Au2ThGe2 (I4/mmm, #139), (1 0 3) facet, top layer Au, then Ge / r2SCAN / outer atoms move out from slab middle (Au) -0.45 Å
Nb3B2 (P4/mbm, #127), (1 0 0) facet, top layer Nb, then B / r2SCAN / outer atoms move out from slab middle (Nb) -0.18 Å
BaMnO4B (Pnma, #62), (0 0 1) facet, top layer O, then B, 2 O, Ba and O / r2SCAN+U / outer atoms move out from slab middle (O) -2.06 Å
V3Te4 (C2/m), (001) surface, ending in Te over VTe / r2SCAN / outer atoms move out from slab middle (Te) 0.08 Å
Ga2PdY (Cmcm, #63), (0 0 1) facet, top layer Ga, then YPd / r2SCAN / outer atoms move out from slab middle (Ga) -0.26 Å
Cu2SrGe2 (I4/mmm, #139), (0 0 1) facet, top layer a half layer of Sr, then Ge / r2SCAN / outer atoms move out from slab middle (Sr) -0.23 Å
marcasite-type iron diphosphide, (1 1 0) facet, top layer P, then P and 2 Fe / r2SCAN / outer atoms move out from slab middle (P) -0.50 Å
Ga3Rh2Sc2 (C2/m, #12), (3 1 -1) facet, top layer Rh, then Sc / r2SCAN / outer atoms move out from slab middle (Rh) -0.28 Å
Pd13Ge2 (P-1), (11-2) surface, ending in Pd13Ge2 over Pd13Ge2 / r2SCAN / outer atoms move out from slab middle (Ge) -0.13 Å
Cd5HgO6 (C2/m, #12), (1 0 -1) facet, top layer Cd5HgO6, then Cd5HgO6 / r2SCAN / outer atoms move out from slab middle (O) 0.03 Å / outer atoms move out from slab middle (Cd) -0.01 Å / outer atoms move out from slab middle (Hg) 0.15 Å
MnMg4O5 (C2/m, #12), (3 1 -2) facet, top layer MnMg4O5, then MnMg4O5 / r2SCAN+U / outer atoms move out from slab middle (O) 0.01 Å / outer atoms move out from slab middle (Mg) -0.04 Å / outer atoms move out from slab middle (Mn) 0.06 Å
rock-salt PbTe (Fm-3m), (100) surface, ending in PbTe over PbTe / r2SCAN+rVV10 / outer atoms move out from slab middle (Te) -0.01 Å / outer atoms move out from slab middle (Pb) -0.20 Å
Co2NdB2 (I4/mmm, #139), (1 0 3) facet, top layer Co, then NdB2 / r2SCAN / outer atoms move out from slab middle (Co) -0.20 Å
A15 SnMo3, (1 1 0) facet, top layer a half layer of Sn, then Mo / r2SCAN / outer atoms move out from slab middle (Sn) 0.08 Å
Cr2B3 (Cmcm), (131) surface, ending in B over CrB2 / r2SCAN / outer atoms move out from slab middle (B) -0.09 Å
NbGaCa4O8 (P2_1/c, #14), (0 0 1) facet, top layer O, then O and CaO / r2SCAN / outer atoms move out from slab middle (O) -0.06 Å
In2GeS4 (C2/m, #12), (2 0 1) facet, top layer S, then S and In / r2SCAN / outer atoms move out from slab middle (S) -0.03 Å
V10Si6C (P-31m, #162), (10-10) facet, top layer 2 Si, then 2 V / r2SCAN / outer atoms move out from slab middle (Si) 0.01 Å
Al2(SO4)(OH)3Cl·6H2O (C2/c, #15), (3 1 -1) facet, top layer H (out of O2H3), then 2 H, a half layer of O, H, O2H2 (out of O2H3) and OH / r2SCAN+rVV10 / outer atoms move out from slab middle (H) -0.58 Å
InCo2Pr (Pmma, #51), (1 0 0) facet, top layer a half layer of Co, then PrCoIn / r2SCAN / outer atoms move out from slab middle (Co) -0.42 Å
PtY2S (Cmcm, #63), (0 2 1) facet, top layer YS, then Pt / r2SCAN / outer atoms move out from slab middle (S) -0.08 Å / outer atoms move out from slab middle (Y) -0.05 Å
CaHfPt2 (P4/mmm), (102) surface, ending in Pt over CaHf / r2SCAN / outer atoms move out from slab middle (Pt) -0.36 Å
cubic Laves phase Rh2Sr, (1 1 1) facet, top layer a half layer of Rh, then Sr / r2SCAN / outer atoms move out from slab middle (Rh) -0.35 Å
K2Fe(SO4)F3 (Pbcn), (100) surface, ending in K over F / r2SCAN+U / outer atoms move out from slab middle (K) -0.33 Å
Pd2YLaAs2 (P-3m1, #164), (10-10) facet, top layer PdAs, then LaY / r2SCAN / outer atoms move out from slab middle (Pd) -0.20 Å / outer atoms move out from slab middle (As) -0.08 Å
Mn3C2 (R-3c, #167), (10-11) facet, top layer Mn, then C, Mn and C / r2SCAN / outer atoms move out from slab middle (Mn) -0.16 Å
anti-Th3P4-type Bi3Tb4, (1 1 0) facet, top layer a half layer of Tb, then Bi / r2SCAN+rVV10 / outer atoms move out from slab middle (Tb) -0.38 Å
SnCuBi2S5 (Cmc2_1, #36), (0 1 0) facet, top layer SnS2, then Bi / r2SCAN / outer atoms move out from slab middle (Sn) -0.06 Å
osmium (Os) (P6_3/mmc, #194), (0001) facet, top layer Os, then Os / r2SCAN / outer atoms move out from slab middle (Os) -0.07 Å
NiPS (P213), (110) surface, ending in S over Ni2PS / r2SCAN / outer atoms move out from slab middle (S) 0.06 Å
Re2Nd Laves phase, (0001) facet, top layer a half layer of Re, then Nd / r2SCAN / outer atoms move out from slab middle (Re) -0.47 Å
yavapaiite-type SrGeP2O8 (C2/m, #12), (1 1 -2) facet, top layer O, then O and 2 O / r2SCAN / outer atoms move out from slab middle (O) -0.14 Å